* Ba6PN2 (C2/m), (010) facet, film 4.1 angstroms in thickness: DFT-HSE06 (remark: doubtful: it includes the strain energy of another functional's geometry) surface formation energy 0.2 J m-2
* CoPdSb2 (cobalt palladium antimonide) (P-3m1), (10-10) facet, film 17.1 angstroms in thickness: r2SCAN+rVV10 surface formation energy 1.2 J m-2
* BeZn2Se2Te (P3m1), (11-20) surface, 8.0 Å film: CHGNet 0.3.0 (machine-learned potential) surface formation energy 0.3 J m-2
* SrMgGe3 (strontium magnesium germanide) (Cmcm), (110) facet, film 8.5 angstroms in thickness: PET-MAD-S 1.6 (machine-learned potential) surface formation energy 0.8 J m-2
* Li6UO6 (R-3m), (10-11) surface, 15.5 Å film: PBEsol+SOC (remark: doubtful: it includes the strain energy of another functional's geometry) surface formation energy 0.5 J m-2
* ZnInSn (F-43m), (110) surface, 9.3 Å film: DFT-r2SCAN surface formation energy 0.5 J m-2
* Ni5In intermetallic (Cmmm), (100) facet, film 7.3 angstroms in thickness: DFT-PBEsol surface formation energy 2.1 J m-2
* Sc3Pt4In intermetallic (R-3m), (10-10) facet, film 4.0 angstroms in thickness: DFT-PBEsol surface formation energy 1.6 J m-2